amorphous Al$_{2}$O$_{3}$ with 7.2 OH groups/nm², Br atom (bonded to Si; Br-Si 2.21 Å; one of 2 alike) of intact adsorbed SiBr4, adsorbed at an areal density of 0.90/nm² / r2SCAN+rVV10 (remark: one small patch, and a learned potential made the glass; the surface is metastable, as it has a lower form; at best metastable, as a reacted form is lower) / vertical distance above the highest heavy atom of the adsorbate-free surface 2.7 Å
pristine NiSi(010) in the Pnma setting with b as the smallest lattice parameter, Zr atom (bonded to 4 Cl, and to 2 Si and 3 Ni of the surface) of intact adsorbed ZrCl4, adsorbed at an areal density of 0.89/nm² / r2SCAN+rVV10 (remark: the thin slab distorts; the surface is metastable, as it has a lower form; a bond of the surface opens) / vertical distance above the highest heavy atom of the adsorbate-free surface 1.2 Å
clean RuAl(110) surface, F atom (in F5Mo; bonded to Mo, and to Al of the surface; F-Mo 2.20 Å, F-surface Al 1.83 Å; one of 2 alike) of reacted MoF6 (split into F5Mo (on Al and Ru) and F (on Al and Ru)), adsorbed at an areal density of 1.00/nm² / r2SCAN+rVV10 (remark: other products may be lower) / vertical distance above the highest heavy atom of the adsorbate-free surface 2.0 Å
clean β-Si$_{3}$N$_{4}$(0001) surface, N atom (in C9H24HfN3; bonded to 2 C and Hf, and to Si of the surface; N-C 1.45 to 1.49 Å, N-Hf 2.28 Å, N-surface Si 1.81 Å) of the adsorbed product of the step Hf(NEtMe)4 → Hf(NEtMe)3* + NEtMe*, adsorbed at an areal density of 0.67/nm² / r2SCAN+rVV10 (remark: the surface is metastable, as it has a lower form; the product may have lower forms) / vertical distance above the highest heavy atom of the adsorbate-free surface 1.3 Å
Ir(111), with a quarter layer of O in fcc hollows (2×2), O atom (in C4O4W; bonded to C; O-C 1.15 Å; one of 3 alike) of reacted W(CO)6 (split into C4O4W (on Ir and O) and 2 × CO (on Ir)), coverage 0.98 per nm² / r2SCAN+rVV10 (remark: other products may be lower) / vertical distance above the highest heavy atom of the adsorbate-free surface 2.8 Å
clean TiN(100) surface, N atom (bonded to 2 C and Hf, and to Ti of the surface; N-C 1.46 Å, N-Hf 2.10 Å, N-surface Ti 2.39 Å) of intact adsorbed Hf(NMe2)4, adsorbed at an areal density of 0.86/nm² / r2SCAN+rVV10 / vertical distance above the highest heavy atom of the adsorbate-free surface 2.3 Å
uncovered (0001) face of ruthenium, F atom (bonded to C, and to Ru of the surface; F-C 1.41 Å, F-surface Ru 2.41 Å) of intact adsorbed hexafluorobutadiene, adsorbed at an areal density of 0.99/nm² / r2SCAN+rVV10 / vertical distance above the highest heavy atom of the adsorbate-free surface 2.3 Å
hydroxylated monoclinic HfO2(-111), with 2.3 terminal OH and 2.3 bridging OH per nm², O atom (bonded to C, and to Hf of the surface; O-C 1.27 Å, O-surface Hf 2.20 Å) of intact adsorbed CoCp(CO)2, coverage 0.76 per nm² / r2SCAN+rVV10 (remark: a bond of the surface opens) / vertical distance above the highest heavy atom of the adsorbate-free surface -0.1 Å
α-cristobalite SiO$_{2}$ (101) with silanol number α$_{OH}$ = 4.9 nm⁻² (single silanols), Cl atom (in Cl3HTa; bonded to Ta; Cl-Ta 2.25 Å) of the adsorbed product of the step O-TaCl4* + SiH4 → O-TaHCl3* + SiH3Cl (earlier: TaCl5 binds at O-H and loses Cl as HCl), adsorbed at an areal density of 0.61/nm² / r2SCAN+rVV10 (remark: the product may have lower forms) / vertical distance above the highest heavy atom of the adsorbate-free surface 2.4 Å
bare Si(100) slab with p(2×2) dimer buckling, C atom (bonded to O and W; C-O 1.14 Å, C-W 2.06 Å; one of 3 alike) of intact adsorbed W(CO)6, adsorbed at an areal density of 0.85/nm² / r2SCAN+rVV10 (remark: at best metastable, as a reacted form is lower) / vertical distance above the highest heavy atom of the adsorbate-free surface 3.8 Å
bare Mo(110), Cl atom (in Cl3Ti; bonded to Ti, and to 2 Mo of the surface; Cl-Ti 2.46 Å, Cl-surface Mo 2.56 to 2.87 Å) of the adsorbed product of the step TiCl4 → TiCl3* + Cl*, coverage 0.89 per nm² / r2SCAN+rVV10 (remark: the product may have lower forms) / vertical distance above the highest heavy atom of the adsorbate-free surface 2.3 Å
(001)-oriented anatase TiO$_{2}$ after surface hydroxylation (4.7 × 10¹⁴ terminal OH groups/cm²), Cl atom (in Cl3Hf; bonded to Hf; Cl-Hf 2.35 Å; one of 2 alike) of the adsorbed product of the step O-H* + HfCl4 → O-HfCl3* + HCl, adsorbed at an areal density of 0.78/nm² / r2SCAN+rVV10 (remark: the real surface's full reconstruction is left out; the product may have lower forms) / vertical distance above the highest heavy atom of the adsorbate-free surface 1.8 Å
bare monoclinic ZrO2(-111), Cl atom (in Cl3Hf; bonded to Hf, and to Zr of the surface; Cl-Hf 2.52 Å, Cl-surface Zr 2.73 Å) of the adsorbed product of the step HfCl4 → HfCl3* + Cl*, coverage 0.75 per nm² / r2SCAN+rVV10 (remark: the product may have lower forms) / vertical distance above the highest heavy atom of the adsorbate-free surface 1.6 Å
clean NiAl(110) surface, F atom (in C4F4; bonded to C; F-C 1.37 Å; one of 2 alike) of reacted hexafluorobutadiene (split into 2 × F (on Al) and C4F4 (on Al and Ni)), adsorbed at an areal density of 1.08/nm² / r2SCAN+rVV10 (remark: other products may be lower) / vertical distance above the highest heavy atom of the adsorbate-free surface 2.3 Å
uncovered (111) face of platinum, O atom (in C5MoO5; bonded to C; O-C 1.14 Å; one of 2 alike) of the adsorbed product of the step Mo(CO)6 → Mo(CO)5* + CO*, adsorbed at an areal density of 0.94/nm² / r2SCAN+rVV10 (remark: the program warned about the relaxation's electronic state; the product may have lower forms) / vertical distance above the highest heavy atom of the adsorbate-free surface 3.2 Å
bare Co(0001), Xe atom (no bond to the surface) of reacted XeF2 (split into Xe (with no bond to the surface) and 2 × F (on Co)), coverage 1.19 per nm² / r2SCAN+rVV10 (remark: other products may be lower) / vertical distance above the highest heavy atom of the adsorbate-free surface 3.3 Å
bare (001) surface of C54-TiSi$_{2}$, F atom (bonded to W, and to Ti of the surface; F-W 2.12 Å, F-surface Ti 2.05 Å; one of 2 alike) of intact adsorbed WF6, adsorbed at an areal density of 0.64/nm² / r2SCAN+rVV10 (remark: the thin slab distorts; the surface is metastable, as it has a lower form; at best metastable, as a reacted form is lower) / vertical distance above the highest heavy atom of the adsorbate-free surface 1.9 Å
clean AlN(10$\bar{1}$0) surface, F atom (in F4W; bonded to W; F-W 1.83 Å) of reacted WF6 (split into F4W (on Al and N) and 2 × F (on Al)), adsorbed at an areal density of 1.08/nm² / r2SCAN+rVV10 (remark: other products may be lower) / vertical distance above the highest heavy atom of the adsorbate-free surface 2.2 Å
Si0.5Ge0.5(100)-(2×1), with one H on each dimer atom, F atom (in C4F6; bonded to C; F-C 1.34 Å; one of 3 alike) of reacted hexafluorobutadiene (inserted into a surface Ge-Si bond), coverage 0.82 per nm² / r2SCAN+rVV10 (remark: one random arrangement of the alloy; other products may be lower) / vertical distance above the highest heavy atom of the adsorbate-free surface 3.1 Å
distorted form of the adsorbate-free c-TaN(100) surface, F atom (in C4F6; bonded to C; F-C 1.29 Å; one of 2 alike) of reacted octafluorocyclobutane (split into C4F6 (on Ta) and 2 × F (on Ta)), adsorbed at an areal density of 0.65/nm² / r2SCAN+rVV10 (remark: the thin slab distorts; the surface is metastable, as it has a lower form; other products may be lower) / vertical distance above the highest heavy atom of the adsorbate-free surface 3.9 Å
CoSi$_{2}$(111) (bare, Si-Co-Si termination), Cl atom (bonded to Ta; Cl-Ta 2.36 Å) of intact adsorbed TaCl5, adsorbed at an areal density of 0.91/nm² / r2SCAN+rVV10 (remark: at best metastable, as a reacted form is lower) / vertical distance above the highest heavy atom of the adsorbate-free surface 4.4 Å
clean β-Ga$_{2}$O$_{3}$(010) surface, F atom (in C5HF6O2; bonded to C; F-C 1.35 Å; one of 3 alike) of reacted hexafluoroacetylacetone (enol) (split into C5HF6O2 (on Ga and O) and H (on O)), adsorbed at an areal density of 0.73/nm² / r2SCAN+rVV10 (remark: the surface is metastable, as it has a lower form; other products may be lower) / vertical distance above the highest heavy atom of the adsorbate-free surface 2.4 Å
bare, unpassivated amorphous InGaZnO$_{4}$, F atom (bonded to Ga of the surface; F-surface Ga 1.86 Å) of reacted NF3 (split into NO (with O from the slab, on O), F (on In and Zn) and 2 × F (on Ga)), adsorbed at an areal density of 0.86/nm² / r2SCAN+rVV10 (remark: one small patch, and a learned potential made the glass; other products may be lower) / vertical distance above the highest heavy atom of the adsorbate-free surface -1.4 Å
uncovered (111) face of rhodium, O atom (in C4MoO4; bonded to C; O-C 1.14 Å; one of 2 alike) of reacted Mo(CO)6 (split into C4MoO4 (on Rh) and 2 × CO (on Rh)), adsorbed at an areal density of 1.01/nm² / r2SCAN+rVV10 (remark: other products may be lower) / vertical distance above the highest heavy atom of the adsorbate-free surface 4.1 Å